Computed values

1. Ca2MnO3 in Immm, +2.4% uniaxial strain along [010]: LDA magnetic moment 0.0 μB/atom
2. Co4 Si5 in I4/mmm, No. 139: GGA-PBEsol crystal density 6.309 g cm⁻³, avg. NN distance r_NN 2.332 Å, lattice parameter a 7.402 Å, lattice parameter c 3.614 Å, average Si-site bond length (12 nearest neighbors) 2.467 Å
3. beta-wolfram, uniaxial strain ε = +2% along [111]: LAK (remark: doubtful: the k-mesh, or the interpolation on it, may be too coarse) mean density of states in a window of roughly ±0.2 eV centred on E_F 0.294 states/eV per atom
4. C6H6IN in P2_1/m, No. 11: r2SCAN+D3(BJ) hole eff. mass (directional harmonic avg.) 3.563 m_e
5. Ni1 Pt2 Zn1 in I4/mmm, No. 139, ferromagnetic configuration: GGA-PBEsol bulk elastic modulus 225 GPa
6. SnGeSSe3 in P21/m, +3% biaxial strain in the (100) plane: HSE06+D3 computed minimum direct band gap 1.279 eV, E_strain 19.29 meV atom⁻¹, mean biaxial stress (tension positive) 4.040 GPa
7. Al1 Pt7 in Fm-3m, No. 225: LDA (remark: doubtful: it includes the strain energy of another functional's geometry) enthalpy of formation -0.3 eV atom⁻¹
8. C10H12P2O4 in P-1, at 1 GPa: r2SCAN+D3(BJ) lattice parameter a 5.361 Å, crystal density 1.579 g cm⁻³, avg. NN distance r_NN 1.213 Å, d_min(P–first shell) 1.410 Å, distance from phosphorus to the furthest atom in its first coordination sphere 1.413 Å, (V − V_0)/V_0 -7.369 %
9. Mn1 Nd2 Re1 Sn2 in P-4m2, No. 115: BEEF-vdW (remark: doubtful) magnetic moment 1.6 μB/atom
10. Al1 Pt1 Sr2 in R3m, No. 160, -1.2% biaxial strain parallel to (0001): r²SCAN computed energy gap 0.0 eV
11. Al8 C2 O1 S7 in Cm, No. 8, +0.75% biaxial strain parallel to (010): HSE computed minimum direct band gap 3.124 eV, E_strain 0.635 meV atom⁻¹, mean biaxial stress (tension positive) 0.821 GPa
12. Mg1 Mn1 O6 Sn2 in R3, No. 146: r2SCAN+rVV10 (remark: doubtful) hole eff. mass (directional harmonic avg.) 2.793 m_e
13. In1 Sb2 Zn2 in I4/mmm, No. 139, -1.2% biaxial strain parallel to (110): GGA-PBEsol mean density of states in a window of roughly ±0.2 eV centred on E_F 0.352 states/eV per atom, E_strain 0.969 meV atom⁻¹, mean biaxial stress (tension positive) -0.621 GPa
14. C32H30O8S2 in P-1, No. 2: HSE06+D3(BJ) computed energy gap 1.2 eV
15. FeNi7B4 in Cmm2: LDA mean density of states in a window of roughly ±0.4 eV centred on E_F 0.714 states/eV per atom, spin polarization P close to the Fermi level -11.92 %, maximum local spin moment 1.632 μB
16. Fe5 Pd4 Ru1 in Cmmm, No. 65, -3% biaxial strain parallel to (100): GGA-PBEsol distance from iron to the furthest atom in its first coordination sphere 2.712 Å, strain perpendicular to the (100) plane 3.621 %
17. F1 Lu1 O3 Se1 in P-1, No. 2, -1.5% biaxial strain parallel to (001): HSE mean atomic volume 16 A^3/atom
18. Be1 Cu1 Ga1 S3 in Cc, No. 9, lattice fixed to that of BeCuGaSe3: r²SCAN effective mass of electrons 0.22 m_e
19. H2 N1 Tl1 in P2_1/m, No. 11, +0.5% biaxial strain parallel to (001): r2SCAN+rVV10 mean atomic volume 13 A^3/atom
20. Ag2CdSiTe4 in Aem2: PET-OMat-S (machine-learned potential) shear modulus (VRH average) 11.74 GPa, Hill-averaged Young's modulus 31.67 GPa, highest Gamma-point phonon wavenumber of the calculated cell 332.4 cm⁻¹, energy relative to the I-42m ordering 58.00 meV atom⁻¹, ν (Hill average) 0.349, longitudinal wave speed c_L in a polycrystal 3.036 km s⁻¹
21. Bi1 Ca2 Nb1 O6 in C2/m, No. 12, uniaxial strain ε = -2% along [010]: GGA-PBEsol hole eff. mass (directional harmonic avg.) 0.530 m_e, E_strain 2.839 meV atom⁻¹, uniaxial stress (tension positive) -3.078 GPa
22. Co7 Pt3 in Amm2, No. 38: MACE-MPA-0 (machine-learned potential) enthalpy of formation 0.0 eV atom⁻¹
23. Mg1 Pt3 Si1 Zn1 in R3m, No. 160: PET-OMAD-S (machine-learned potential) enthalpy of formation -0.6 eV atom⁻¹
24. Na4CuBr5 in R3m: HSE crystal density 2.833 g cm⁻³, avg. NN distance r_NN 2.723 Å, lattice parameter a 4.455 Å, lattice parameter c 56.80 Å, average Na-site bond length (4 nearest neighbors) 2.813 Å
25. lutetium(III) sulfide in R-3m, No. 166: HSE06+D3 lattice parameter a 3.903 Å, lattice parameter c 29.00 Å, crystal density 5.808 g cm⁻³, avg. NN distance r_NN 2.625 Å, d_min(Lu–first shell) 2.566 Å, distance from lutetium to the furthest atom in its first coordination sphere 2.865 Å; vs experiment: Lu2S3 (rhombohedral, R-3c): density = 6.26 g/cm³ (298 K)
26. ordered AgScTe1.5Se0.5 in Pc, No. 7, lattice fixed to that of Ag2In2Te3Se: HSE computed minimum direct band gap 2.574 eV
27. Au1 Co1 In4 Sr2 in Amm2, No. 38: GGA-PBEsol computed energy gap 0.0 eV
28. Ba1 La1 O6 Sr1 Ta1 in Cm, No. 8, uniaxial strain ε = +3% along [001]: LDA computed minimum direct band gap 3.734 eV
29. Hf2NbGe2 in P4/mbm: MS1 mean density of states in a window of roughly ±0.2 eV centred on E_F 0.451 states/eV per atom
30. As1 Pb1 Pd5 in P4/mmm, No. 123: GGA-PBEsol mean atomic volume 16 A^3/atom
31. MgSn3N in Pm-3m: PET-OMat-S (machine-learned potential) mean atomic volume 22 A^3/atom
32. C2 Si1 Ta1 in P3m1, No. 156: PET-MAD-S 1.6 (machine-learned potential) (remark: without LO-TO splitting) highest-frequency Γ mode without LO–TO splitting 830 cm⁻¹